Computed values

Experiment gives HfO2 (phase not stated) an electron affinity of 2.5 eV. DFT-PBEsol predicts that the (001) surface plane of monoclinic HfO₂ (space group P2₁/c) (5.2 Å thick) (remark: doubtful: the cells may differ in a second way, such as a distortion that only some of them made, so their differences needn't come from the stated change) has an E_vac − E_CBM of 2.96 eV.